Q: What does HSE06 hybrid DFT give for the (010) face of In$_2$PSb (Cm) (6.6-Å-thick slab)?
A: The conduction band minimum below the vacuum level is 4.32 eV.

Task: estimate the DFT-LDA result for substitutional sodium on the nickel site in Ni$_2$In$_3$ (P-3m1) (1 in every 12 substituted).
Answer: N(E) within ~0.4 eV of E$_F$ 0.356 states/eV per atom

Q: What does HSE06 hybrid DFT give for CdZn3S2Se2 (Cm)?
A: The calculated minimum direct band gap is 2.348 eV and the hole eff. mass (directional harmonic avg.) is 0.380 m_0.

Task: estimate the r²SCAN+rVV10 result for the (010) face of La$_2$NiAu$_2$ (C2/m) (6.0-Å-thick slab) (remark: doubtful: it includes the strain energy of another functional's geometry).
Answer: surface formation energy 1.31 J/m2

Q: What does HSE06 hybrid DFT give for a neutral Co-on-B antisite (site 2 of 2) in MgScCo4B4 (P4/mmm) (40-atom cell, from the pure elements) (remark: doubtful: it includes the strain energy of another functional's geometry)?
A: The formation energy is 3.12 eV.

Q: What does DFT (PBEsol) give for As substituting for O in NiAs-type BaO (P63/mmc) (1 in 24)?
A: The net spin magnetisation per cell is 1 μB.

Task: estimate the OFR2 result for Zn$_3$S$_2$Te (P3m1).
Answer: calculated max. energy gap near E$_F$ 0.454 eV and calculated electronic gap between occupied and empty levels 0.454 eV

Q: What does r2SCAN meta-GGA give for substitutional molybdenum on the titanium site (next to 12 Nb and 2 Ti) in Ti$_3$Nb$_{13}$ (Amm2) (1 in every 6 substituted)?
A: The a is 6.588 angstrom, the b lattice parameter is 9.328 angstrom, the cell length c is 9.258 angstrom, the mean distance between the dopant and its 14 nearest neighbours is 3.029 angstrom and the change in average atomic volume is -0.432 %.

Q: What does DFT (PBEsol) give for the (010) face of Hf$_6$CN$_5$ (Cmmm) (20.4-Å-thick slab)?
A: The calculated bandgap is 0.00 eV.

Q: What does r2SCAN meta-GGA give for substitutional copper on the cobalt site in Heusler NbCo$_2$Al (25% Cu doping)?
A: The N(E) within ~0.4 eV of E$_F$ is 0.370 states/eV per atom, the spin polarization near E$_F$ is -12.71 %, the net spin magnetisation per cell is 2.91 μB and the largest single-site spin moment (m$_{max}$) is 1.391 μB.

Q: What does r2SCAN meta-GGA give for substitutional arsenic on the silicon site (next to 3 Co and 1 Ni) in TaCoNiSi$_3$ (R3m) (1 in every 12 substituted)?
A: The substitution energy is 0.86 eV.

Task: estimate the SevenNet-l3i5 (machine-learned potential) result for La$_4$HfAs$_5$ (I4).
Answer: cell volume per atom 27.4 Å^3/atom

Task: estimate the DFT-LDA result for a neutral selenium-site vacancy in CdHg$_3$Se$_3$Te (R3m) (pure-element reservoirs, 32-atom supercell) (remark: doubtful: it includes the strain energy of another functional's geometry).
Answer: formation energy 2.23 eV

Task: estimate the HSE06 hybrid DFT result for a neutral tungsten-site vacancy (next to 4 Ta, 3 Ti and 1 W) in TiTaW$_2$ (P-3m1) (36-atom supercell).
Answer: N(E) within ~0.4 eV of E$_F$ 0.837 states/eV per atom

Q: What does PBEsol+SOC give for Na_Ba in Ba2LaRuO6 (P-1) (substitution level 1/6) (remark: not the ground state)?
A: The net spin magnetisation per cell is 7.917 μB, the largest single-site spin moment (m$_{max}$) is 1.791 μB and the maximum absolute site-resolved orbital moment m$_{orb}$ is 0.105 μB.

Task: estimate the r2SCAN meta-GGA result for Ba$_2$Au$_3$Ge (Pmm2).
Answer: N(E) within ~0.4 eV of E$_F$ 0.504 states/eV per atom

Q: What does r²SCAN+D3(BJ) give for a neutral selenium-on-tungsten antisite (site 2 of 2) in TaW$_2$MoSe$_8$ (Cm) (24-atom supercell)?
A: The average outward breathing displacement of the defect's nearest neighbours is 0.126 angstrom and the maximum displacement of a host atom from its unrelaxed position is 0.156 angstrom.

Task: estimate the PET-OMat-S (machine-learned potential) result for PtPd$_2$Te$_3$Se$_3$ (P3m1).
Answer: enthalpy of formation -0.35 eV/atom

Task: estimate the r2SCAN meta-GGA result for a neutral oxygen-site vacancy in Ba$_2$CrNbO$_6$ (Fm-3m) (pure-element reservoirs, 40-atom supercell) (remark: not the ground state).
Answer: formation energy 5.89 eV

Task: estimate the r2SCAN meta-GGA result for Ge substituting for C (site 4 of 4) in TiSi6C7 (Imm2) (14.3% Ge).
Answer: calculated electronic gap between occupied and empty levels 0.191 eV

Q: What does DFT (PBEsol) give for WMo2Si6 (Fmmm)?
A: The cell volume per atom is 13.3 Å^3/atom.

Task: estimate the MS0 result for a neutral cadmium self-interstitial in Cd$_2$Zn$_4$S$_5$Se (Cm) (pure-element reservoirs, 36-atom supercell) (remark: doubtful: it includes the strain energy of another functional's geometry).
Answer: formation energy 3.47 eV

Task: estimate the HSE06 hybrid DFT result for AgCu4 (P4/nmm).
Answer: N(E) within ~0.4 eV of E$_F$ 0.236 states/eV per atom

Q: What does PET-OMat-S (machine-learned potential) give for Cd$_2$Zn$_2$S$_3$Te (R3m)?
A: The G$_{Hill}$ is 17.99 GPa, the Young's modulus (Voigt–Reuss–Hill average) is 48.26 GPa, the elastic stiffness constant C$_{11}$ is 73.88 GPa, the elastic stiffness constant C$_{12}$ is 35.83 GPa, the elastic stiffness constant C$_{13}$ is 34.07 GPa and the elastic stiffness constant C$_{33}$ is 104.6 GPa.